DFT results

Formula  System  Method  Remark  Result
an O vacancy with added F near the interface of amorphous Al2O3 on amorphous SiO2  0.5 Å into the amorphous SiO2 from interface 1  r2SCAN  one site in one model; a lower state of another sort isn't counted; includes a wider rearrangement of the stack; not checked against measurements  binding energy (positive if bound) relative to interstitial F 4.7 Å into the amorphous SiO2, Fermi level at the VBM of amorphous Al2O3 5.08 eV
an O vacancy with added F near the interface of monoclinic HfO2(001) on amorphous SiO2  0.5 Å into the monoclinic HfO2 from interface 2  r2SCAN  one site in one model; includes a wider rearrangement of the stack; not checked against measurements  binding energy (positive if bound) relative to interstitial F 4.7 Å into the amorphous SiO2 (Fermi level at the VBM of monoclinic HfO2) 3.66 eV; binding energy (positive if bound) relative to interstitial F 4.7 Å into the amorphous SiO2 (Fermi level at mid-gap of monoclinic HfO2) 3.66 eV; binding energy (positive if bound) relative to interstitial F 4.7 Å into the amorphous SiO2 (Fermi level at the CBM of monoclinic HfO2) 2.36 eV